{"formula": "Mg4Pd3In", "sg": "P4/mmm, No. 123", "case": "-1.2% uniaxial strain along [001]", "xc": "r2SCAN", "density of states within about 0.2 eV of the Fermi level [states/eV per atom]": 0.322}
{"formula": "Pt2In", "sg": "P6_3/mmc, No. 194", "xc": "LDA (VWN)", "calculated band gap [eV]": 0.00}
{"formula": "NaAgC2N2", "sg": "R-3m", "xc": "LAK", "onset of strong absorption (10 per μm) [eV]": 3.014, "reflectance at 589 nm [%]": 10.30, "refractive index at 589 nm": 1.945, "extinction coefficient at 589 nm": 0.000, "refractive index at 193 nm": 1.695, "extinction coefficient at 193 nm": 0.417}
{"formula": "HfMnIrRh", "sg": "F-43m, No. 216", "xc": "PET-OMat-S (machine-learned potential)", "formation energy [eV per atom]": -0.64}